Calculated properties

With r2SCAN meta-GGA, we obtain for the cesium sodium magnesium oxide CsNaMgO₂ (space group C2/c, #15) an effective mass of electrons at an angle of 5° to the normal of the (100) plane of 0.32 mₑ, an electron effective mass me* at 5° from c of 0.35 mₑ and an electron mass parallel to the b-axis of 0.41 mₑ. Calculations on Sr3PbTe4 (space group Pmmm) with r2SCAN shifted to the HSE06 gap + SOC yield an index of refraction for a-polarized light (589 nm) of 3.37, a refractive index for 589 nm light polarised parallel to the b-axis of 4.16 and a refractive index at 589 nm for light polarized along c of 3.17.